Computed values

With CCSD(T)//ωB97X-D3(BJ), we obtain for the Ti(NH2) + F⁺ + 2e⁻ channel in the electron ionization of gas-phase TiF(NH2) (remark: not checked against measurements) a thermochemical onset at 0 K of 23.96 eV.
With RPBE//r2SCAN+rVV10, we obtain for the reaction Ge2H6(g) → GeH3* + GeH3* (dissociative adsorption; GeH3 goes to the Si atom and GeH3 to the As atom) at the two atoms of one dimer (bare Si and bare As) on otherwise H-covered Si(001)-2×1 (2.36 nm² cell) (remark: not checked against measurements) a binding energy before reaction (negative if bound) of 0.37 eV and an energy change on going from the separated reactants to the product of 0.21 eV.
Calculations on H2 adsorbed on amorphous Ta2O5 with 4.7 OH groups per square nanometer and surface-bound MoCl4 and Cl from MoCl5 dissociation (one surface oxygen atom abstracted by the molybdenum atom in the relaxed product) (1.27 nm² supercell) with optB88-vdW//r2SCAN+rVV10 (remark: not checked against measurements; one patch of a glass that a learned potential made; the precursor's own reaction is doubtful; the reference surface relaxed to a lower form; the slab has a lower form) yield an energy of molecular adsorption, with negative values meaning bound of -0.13 eV.
Calculations on Hf–O bond cleavage in Hf(OH)3-OHf(OH)3 (a cluster model of HfO2) by OH⁻ in aqueous solution (with 4 extra water molecules treated explicitly, 1 mol L⁻¹ etchant, via hydrolysis) with ωB97M-V/SMD//B3LYP-D4 (remark: this method missed its lab check; the metal has fewer neighbors than in many solids, so may react far more easily than its film; the metal may hold too few waters; ωB97M-V's barriers on metals are below measured ones; forms with a further bridge, which can be much lower, were left out) yield a Δ‡G at 25 °C (greatest increase from the reactants or any preceding local minimum) of 55.1 kJ/mol and a log10 of the Eyring rate constant per bond (s⁻¹) at 25 °C and 1 M etchant of 3.1.
With DD-r2SCAN, we obtain for Y on Zr's site in ZrSiO4 (I41/amd) (in its lowest form at each charge) (remark: not checked against measurements) a donor level (+/0) above Ev of 0.69 eV, a ∂(ε(+1/0) − E_VBM)/∂P of -8 meV/GPa and a ∂(E_CBM − ε(+1/0))/∂P of 35 meV/GPa.
With PBEsol (partly with r2SCAN force constants) + T-matrix and Boltzmann transport, we obtain for a Mo interstitial (Mo_{i}) in gallium monoarsenide (charge q = 0, n_def = 1×10²⁰ cm⁻³) (remark: the same calculation in r2SCAN missed its lab check; from a small supercell, whose images affect the defect strongly; the force constants are rough) a phonon thermal conductivity at 200 K of 24.9 W/m·K, a phonon thermal conductivity at 400 K of 14.4 W/m·K and a phonon thermal conductivity at 600 K of 10.2 W/m·K.
With scalar-relativistic r2SCAN, we obtain for an isolated Ga⁰–Pd⁰ atom pair (lowest state found, E(AB) − E(A) − E(B)) (remark: not checked against measurements) a potential energy of interaction with the atoms 1.3 Å apart of 35.98 eV, a potential energy of interaction with the atoms 1.4 Å apart of 21.11 eV, a potential energy of interaction with the atoms 1.5 Å apart of 11.74 eV, a potential energy of interaction with the atoms 1.6 Å apart of 5.831 eV, a potential energy of interaction with the atoms 1.8 Å apart of -0.184 eV and a potential energy of interaction with the atoms 2 Å apart of -2.358 eV.
Calculations on an O atom (bonded to 2 Ga and 1 Zn; 3.47 Å from the defect) at an O vacancy (charge +2; the missing O was bonded to 1 Ga and 2 Zn; nearest metals Ga at 2.0 Å, Zn at 2.1 Å, Zn at 2.7 Å, Ga at 3.1 Å and Ga at 3.1 Å) in amorphous InGaZnO4 quenched at 3 K/ps with r²SCAN (remark: such values missed their lab check; a learned potential made the glass; the structure isn't a minimum in HSE06; includes a lasting rearrangement of the glass) yield an electric quadrupole coupling constant C_Q of the O-17 nucleus of 4.80 MHz and a ηQ of 0.44.
Calculations on a vacant O site with NH introduced, near the interface of amorphous Al2O3 on amorphous InGaZnO4 (at a depth of 2.0 Å in amorphous Al2O3 from interface 1) with HISS (remark: one site in one model; a metastable level in HSE06; the same calculation in HSE06 missed its lab check) yield a (+1/0) charge transition level above the VBM of amorphous InGaZnO4 of 1.50 eV.
Calculations on intact adsorbed Ti(NMe2)4 on bare Si(100), with buckled dimers (p(2×2)) (coverage 0.85 per nm²) with r2SCAN on r2SCAN+rVV10 geometries (remark: partly dissociated, with a bond stretched by over 18%) yield an adsorbate-induced vacuum level shift relative to the adsorbate-free surface of -1.65 eV.
Calculations on the surface reaction MoCl4_ads → MoCl3_ads + Cl_ads on Mo(110) with 3.6 × 10¹⁴ cm⁻² of preadsorbed C2H5 (surface cell area 1.12 nm²) with harmonic transition-state theory on optB88-vdW//rev-vdW-DF2 (remark: the same calculation in rev-vdW-DF2 missed its lab check on clean surfaces' barriers; may be too fast, as any rise to the separated fragments isn't counted; further bonds break past the saddle) yield a log10 γ (reaction probability per gas-phase collision with the surface, no blocking by the layer, 300 °C) of 0.0.
Calculations on the transition state of the gas-phase ligand metathesis of WO2Cl2 with Zn(C2H5)2 yielding WO2(C2H5)Cl and Zn(C2H5)Cl (via the spin-singlet route) with ωB97X-D3(BJ) yield a length of the forming Zn–Cl bond of 3.09 Å and a MBO of the forming Zn–Cl bond of 0.04.
With optB88-vdW//rev-vdW-DF2, we obtain for AlCl2F* ⟶ AlClF* + Cl* at the Al-terminated (110) facet of γ-phase TiAl (remark: the same calculation in rev-vdW-DF2 missed its lab check) a reaction barrier measured from the adsorbed reactant of 0.32 eV and a transition-state energy referenced to the vapor-phase reactant of -1.80 eV.
Calculations on a Zn atom (bonded to 4 O; 2.75 Å from the defect) at interstitial H (charge -1; as a hydroxyl; nearest metals Zn at 2.4 Å, Zn at 2.4 Å, In at 2.6 Å, Zn at 2.7 Å and Zn at 2.7 Å) in amorphous In-Ga-Zn oxide (In:Ga:Zn = 1:3:6) with r²SCAN (remark: not checked against measurements; a learned potential made the glass; metals trap two of the electrons, and in HSE06 such forms are almost never as stable as charge +1; without the cell's charged background, about 0.2 eV higher per unit of positive charge; with the core hole its sign may differ) yield an initial-state Zn 1s core-level shift (CLS) from the mean Zn binding energy in the defect-free film of -0.33 eV and an initial-state Zn 1s core-level shift (CLS) from the same atom's binding energy in the pristine structure of -0.05 eV.
Calculations on the gas-phase reaction Rh(allyl)3 + H2 → Rh(allyl)2H + propene with r2SCAN-D4//PBE0-D3(BJ) (remark: not checked against measurements; oxidative addition wasn't searched) yield an enthalpy of activation at 298 K (one step, relative to separated reactants) of 94.4 kJ/mol.
Calculations on the reaction ethanedithiol → C2H5S2* + H* (by S-H scission, opening one of the surface's Si-O bonds; ethanedithiol = 1,2-ethanedithiol) on methylated amorphous SiO2 with 2.8 Si-CH3/nm² and 1.4 OH/nm² (model of SiOCH) (1.45 nm² periodic slab, gas held at 10 Pa) with transition-state theory on optB88-vdW//r2SCAN+rVV10 (remark: r2SCAN+rVV10 missed its lab check on sticking probabilities; one patch of a glass that a learned potential made; the slab may have a lower form) yield an Arrhenius Ea of the reaction from the adsorbed state at 250 °C of 1.40 eV, a log10 of the rate constant from the adsorbed state in s⁻¹ at 250 °C of -1.7, a log kb (base 10, backward reaction, s⁻¹) at 250 °C of 5.6 and a log10 of the forward rate per site in s⁻¹ at 250 °C, ignoring the reverse reaction of -5.3.